DFT results

r2SCAN+rVV10 predicts that a (101) slab of ordered CdSn0.5Si0.5As2 (I-4) (outermost layer Cd, subsurface As and Sn and, on the other side, outermost layer As, subsurface Cd) has a surface energy γ̄ (mean of top and bottom surfaces) of 0.82 J m-2 and a directionally averaged mean tensile surface stress f of 0.7 N/m.

DFT-r2SCAN gives a (100) slab of Zr5BN4 (I4/m) (outermost layer ZrN, subsurface ZrB and, on the other side, outermost layer ZrN, subsurface ZrN, ZrN and ZrB) a surface energy γ̄ (mean of top and bottom surfaces) of 2.03 J m-2 and a directionally averaged mean tensile surface stress f of 1.2 N/m.

DFT-r2SCAN predicts that a (001) slab of calcium iridium silicide (CaIr2Si2) (I4/mmm) (outermost layer Ca, subsurface Si and, on the other side, outermost layer Si, subsurface 2 Ir) has a surface energy γ̄ (mean of top and bottom surfaces) of 1.35 J m-2 and a directionally averaged mean tensile surface stress f of 0.4 N/m.

r2SCAN+rVV10 gives a (11-1) slab of copper tin arsenide (CuSn2As3) (Cc) (outermost layer CuSn, subsurface As and, on the other side, outermost layer 2 As, subsurface CuSn) a surface energy γ̄ (mean of top and bottom surfaces) of 0.74 J m-2 and a directionally averaged mean tensile surface stress f of 0.8 N/m.

DFT-r2SCAN gives a (131) slab of manganese nickel rhodium phosphide (Mn3Ni2RhP3) (Amm2) (outermost layer NiP, subsurface Mn and, on the other side, outermost layer 2 P, subsurface 2 Mn) a surface energy γ̄ (mean of top and bottom surfaces) of 1.21 J m-2 and a directionally averaged mean tensile surface stress f of 1.9 N/m.

r2SCAN+rVV10 predicts that a (001) slab of indium gallium chloride (InGa2Cl7) (Pna2_1) (outermost layer Cl, subsurface Cl) has a surface energy γ̄ (mean of top and bottom surfaces) of 0.16 J m-2 and a directionally averaged mean tensile surface stress f of 0.1 N/m.

DFT-r2SCAN gives a (111) slab of Hf-Ta-Cr compound HfTaCr4 (F-43m) (outermost layer Ta, subsurface Cr and, on the other side, outermost layer 3 Cr, subsurface Hf) a surface energy γ̄ (mean of top and bottom surfaces) of 3.59 J m-2 and a directionally averaged mean tensile surface stress f of 1.5 N/m.

DFT-r2SCAN predicts that a (111) slab of Ba-Pt-Ga compound BaPtGa (P2_13) (outermost layer Pt, subsurface 3 Ga and, on the other side, outermost layer Ba, subsurface Ga) has a surface energy γ̄ (mean of top and bottom surfaces) of 0.79 J m-2 and a directionally averaged mean tensile surface stress f of 0.0 N/m.